the reaction Ir(hfac)(CO)2* → Ir(hfac)(CO)* + CO* on Ir(111) precovered with 15.5 Zn per nm², 1.61 nm² cell, hfac: hexafluoroacetylacetonate
functional: r2SCAN+rVV10//rev-vdW-DF2
remark: the same calculation in rev-vdW-DF2 missed its lab check on clean surfaces' barriers; it binds differently on the clean surface
transition-state destabilisation relative to the clean surface, both energies referenced to the gas (positive = less stable): 2.90 eV

the reaction N2O* → NO* + N* on Ru(0001) precovered with 0.6 cymene per nm², 1.59 nm² cell, cymene: p-cymene
functional: rev-vdW-DF2
remark: this method missed its lab check on clean surfaces' barriers; the clean surface's value is doubtful; the clean surface's cell may differ in width
transition-state destabilisation relative to the clean surface, both energies referenced to the gas (positive = less stable): -0.06 eV

the reaction HI* → H* + I* on Mo(110) precovered with 1.1 PhMe per nm², 1.75 nm² cell
functional: rev-vdW-DF2
remark: this method missed its lab check on clean surfaces' barriers; the clean surface was searched harder than the layer; the clean surface's cell may differ in width; the clean surface's value is doubtful
transition-state destabilisation relative to the clean surface, both energies referenced to the gas (positive = less stable): 0.08 eV